Simulation summary

* tetragonal ZnAu2Sc (P4/mmm): r2SCAN meta-GGA density of electronic states g(E) within roughly 0.2 eV on either side of the Fermi level 0.395 states/eV per atom, mean Fermi speed 7.538 10⁵ m/s, ħω_p (directional average) 6.178 eV, basal-plane Drude plasma energy ħω_p 6.280 eV, Drude ħω_p (c-axis component) 5.968 eV, directionally averaged resistivity–mean free path product 10.65 10⁻¹⁶ Ω m²
* orthorhombic Li2AuZr (Pmm2): HSEsol+SOC density of electronic states g(E) within roughly 0.2 eV on either side of the Fermi level 0.421 states/eV per atom, mean Fermi speed 4.770 10⁵ m/s
* hexagonal AlHf2O (P63/mmc): HSE06 hybrid DFT density of electronic states g(E) within roughly 0.2 eV on either side of the Fermi level 0.376 states/eV per atom
* cubic PbCdRhIr (F-43m): OFR2 density of electronic states g(E) within roughly 0.2 eV on either side of the Fermi level 0.684 states/eV per atom, mean Fermi speed 3.516 10⁵ m/s
* tetragonal PtRuW2 (I4/mmm): vdW-DF3-opt1 density of electronic states g(E) within roughly 0.2 eV on either side of the Fermi level 0.466 states/eV per atom, mean Fermi speed 6.832 10⁵ m/s
* trigonal Mo2TiSiC4 (P3m1): r2SCAN meta-GGA density of electronic states g(E) within roughly 0.2 eV on either side of the Fermi level 0.226 states/eV per atom
* tetragonal W2HfTa3 (P4/mmm): r2SCAN-L density of electronic states g(E) within roughly 0.2 eV on either side of the Fermi level 1.056 states/eV per atom
* tetragonal Ni3Zr5 (P4/mmm): HSEsol+SOC density of electronic states g(E) within roughly 0.2 eV on either side of the Fermi level 0.713 states/eV per atom
* monoclinic HfNb5 (C2/m), on the lattice of Nb5V: HSE06 hybrid DFT density of electronic states g(E) within roughly 0.2 eV on either side of the Fermi level 1.129 states/eV per atom
* tetragonal Zn2AuBaSi (I4mm): SCAN density of electronic states g(E) within roughly 0.2 eV on either side of the Fermi level 0.339 states/eV per atom
* hexagonal SnCoAg2 (P63/mmc): BLYP density of electronic states g(E) within roughly 0.2 eV on either side of the Fermi level 0.758 states/eV per atom
* trigonal Zr3S3Se2Te (P3m1), -0.8% biaxial strain in the (0001) plane: rVV10 density of electronic states g(E) within roughly 0.2 eV on either side of the Fermi level 0.222 states/eV per atom, strain energy per atom 1.064 meV/atom, average in-plane stress (tensile positive) -0.966 GPa